Calculated properties

With TASK, we obtain for interstitial H near the interface of Al2O3 on As-terminated GaAs(001) (1.0 Å into the GaAs from interface 2, the lower As-terminated (001) face of GaAs against Al2O3, bonded to 1 As at charge +1, bonded to 1 As at charge -1) (remark: one site in one model; a metastable level in HSE06; the same calculation in HSE06 missed its lab check) a transition level above valence band of GaAs (+1/0) of 0.83 eV and a transition level above valence band of GaAs (0/-1) of 0.37 eV.
Calculations on a Ga atom (bonded to 4 O; 3.38 Å from the defect) at an O vacancy holding one H (charge +1; as H on metal; the missing O was bonded to 3 Ga; nearest metals Ga at 1.9 Å, Ga at 2.0 Å, Ga at 2.3 Å, Ga at 3.4 Å and Ga at 3.4 Å) in amorphous gallium zinc oxide with an atomic Ga:Zn ratio of 5:1 with r²SCAN (remark: such values missed their lab check; a learned potential made the glass) yield a quadrupole coupling C_Q of ⁷¹Ga of 16.3 MHz and a field-gradient asymmetry η of 0.76.
Calculations on a bilayer of H-WSeTe (Se-W-Te from the bottom) midway between AbA BaB and AbA CbC stacking (sites lettered from the bottom, anions in capitals) with optB86b-vdW (remark: not checked against measurements) yield an electrostatic potential step (vacuum above minus below) of 1250.1 mV.
With HSE06 ΔSCF, we obtain for an O atom (bonded to 3 Hf at 2.04 to 2.07 Å; 2.6 Å from the defect's centre; 3.6 Å into the amorphous HfO2 from the interface) at an O vacancy (charge 0; 5.3 Å into the amorphous HfO2 from the interface) in a stack of HfO2/Si(001) (remark: atoms' shifts narrowly missed their lab check; one small model of the interface) a core-level O 1s binding-energy shift (relative to the mean line inside the amorphous HfO2 without the defect) of -0.31 eV.
Calculations on the aqueous conversion of [Ta(C5H9NO2)(OH)5] (octahedral, singlet, ligand bound by 1 carboxyl O, protonated at amine N) to [Ta(C5H8NO2)(OH)4] (octahedral, singlet, ligand bound by 1 amine N and 1 carboxyl O) (balanced by liquid water; ligand, in any protonation state: L-prolinate) with LC-ωPBE-D3(BJ)/SMD//B3LYP-D4 with no outer waters (remark: not checked against measurements) yield a standard Gibbs energy change at 25 °C of -22.3 kJ/mol.
Calculations on Al_Zr-Sc_Zr in monoclinic zirconium dioxide (P21/c, no. 14) (charge -1, spin 1/2, about C1 symmetry, nucleus: Zr with 7 O at 2.05 to 2.31 Å, 2.31 Å from the atom with the most spin) with r2SCAN on HSE06 geometries (remark: this charge is never the stable one; the isotropic part lacks core polarization; in a test radical the isotropic part was over 25% off the all-electron value) yield an axial ⁹¹Zr hyperfine coupling b (A∥ = a + 2b) of 0.61 MHz.
Calculations on decomposition of adsorbed HCOOH to adsorbed HCO and adsorbed OH on Mo(321) with 10.8 preadsorbed F atoms per nm² (simulation cell of 1.11 nm² in the surface plane) with rev-vdW-DF2 yield a C-O distance in the transition state (breaking bond) of 1.85 Å, a magnitude of the transition state's imaginary frequency (rigid slab) of 312 cm-1, a net Bader charge on the adsorbate in the transition state of -1.05 e and a zero-point correction to the forward barrier of -0.09 eV.
With r²SCAN, we obtain for an O atom (bonded to 2 In and 2 Zn; 3.80 Å from the defect) at interstitial H (charge -1; as a hydroxyl; nearest metals In at 2.6 Å, In at 2.6 Å, In at 2.6 Å, Ga at 2.7 Å and Zn at 2.9 Å) in amorphous In-Ga-Zn-O (In:Ga:Zn = 5:1:6) (remark: such values missed their lab check; a learned potential made the glass; it may ionize in a larger cell; metals trap two of the electrons, and in HSE06 such forms are almost never as stable as charge +1; includes a lasting rearrangement of the glass) a quadrupole coupling C_Q of ¹⁷O of 5.62 MHz and a field-gradient asymmetry η of 0.23.
With rev-vdW-DF2, we obtain for subsurface interstitial F under the Si-terminated TaSi2(10-12) surface (the most weakly bound atom of an adsorbed layer of 9.8 F atoms/nm² (10 per cell), with the others left on the surface, most stable site 2.15 to 4.3 Å deep) (remark: the layer reconstructs the surface, and other reconstructions may be lower; metastable, as a structure with a displaced host atom lies lower) a vibrational frequency of F in the fixed host (lowest of three modes) of 227 cm⁻¹, a vibrational frequency of F in the fixed host (middle of three modes) of 272 cm⁻¹ and a vibrational frequency of F in the fixed host (highest of three modes) of 381 cm⁻¹.
With r²SCAN, we obtain for polar orthorhombic (Pca21) Hf0.5Zr0.5O2 with Sc on 12.5% of the cation sites and compensating vacancies on 3.12% of the O sites ((111) film at +2% biaxial strain, one quasi-random Hf14Zr14Sc4O62 cell, uniform polarization reversal with the polar and spacer layers swapping roles) (remark: not checked against measurements; the polar phase is strongly distorted) a switching barrier of 20.9 meV per formula unit, an energy of the reversed state relative to the start, with the dopants left in place of 13.7 meV per formula unit and a spontaneous polarization (half the charge switched along c) of 32.9 μC/cm².
With r²SCAN, we obtain for an O atom (bonded to 2 In and 1 Ga; 3.79 Å from the defect) at interstitial H (charge -1; as H on metal; nearest metals Ga at 1.5 Å, Ga at 2.2 Å, Ga at 2.6 Å, Ga at 3.2 Å and Ga at 3.3 Å) in amorphous indium gallium oxide with an atomic In:Ga ratio of 1:5 (remark: not checked against measurements; a learned potential made the glass; usually not the lowest form at this charge; without the cell's charged background, about 0.2 eV higher per unit of positive charge; with the core hole its sign may differ) an initial-state O 1s binding-energy shift (relative to its element's mean in the defect-free film) of -0.07 eV and an initial-state O 1s binding-energy shift (relative to the same atom without the defect) of 0.03 eV.
With DD-RSH-CAM, we obtain for interstitial Cr in HfZrO4 (P-1) (an ordered alloy) a distance from the Cr atom to its nearest neighbour, O (charge +4) of 1.78 Å, a distance from the Cr atom to its nearest neighbour, O (charge +3) of 1.89 Å, a distance from the Cr atom to its nearest neighbour, O (charge +2) of 1.94 Å, a distance from the Cr atom to its nearest neighbour, O (charge +1) of 1.97 Å, a distance from the Cr atom to its nearest neighbour, O (charge 0) of 1.97 Å and a distance from the Cr atom to its nearest neighbour, O (charge -1) of 1.97 Å.